ScGa3Al3N7 in Cm, Zn substituting for Al (site 2 of 3), 1 in 9; HSE06; computed largest gap near EF 2.565 eV; computed energy of the lowest unoccupied state relative to the highest occupied state 1.285 eV; total magnetization of the cell 1 μB; largest single-site spin moment (m_max) 0.582 μB
Al2In2PSb3 in Pm, Ge substitutional on Sb (site 1 of 3), 1/12 substitution; r²SCAN+SOC (remark: doubtful); substitution energy E_sub 0.53 eV
At3In in C2/m, two-dimensional crystal, 2-layer slab; r²SCAN+D3(BJ) (remark: doubtful); hole conductivity effective mass (directional harmonic mean) 0.525 m₀
GaZnZr4 in P4/mcc, (1 0 1) facet, d_slab = 8.2 Å; r2SCAN; computed bandgap 0.00 eV
Ga4LaSc2 in Immm; HSE03; DOS near EF (about ±0.2 eV) 0.467 states/eV per atom
CmCl3 in P6_3/m, (0001) facet, d_slab = 8.2 Å; HISS; CBM depth below vacuum 2.20 eV
Ta5Mo in P4/mmm, (110) surface, 6.9 Å film; r2SCAN; ⟨dNN⟩ 2.758 angstrom; slab thickness d between the centres of the outermost atoms 4.566 angstrom; closest atom–atom distance 2.701 angstrom
Nb2Pd9Bi in P4/mmm, Sc substituting for Nb, 1 in 4; PET-OMAD-S (machine-learned potential); substitution energy E_sub -2.47 eV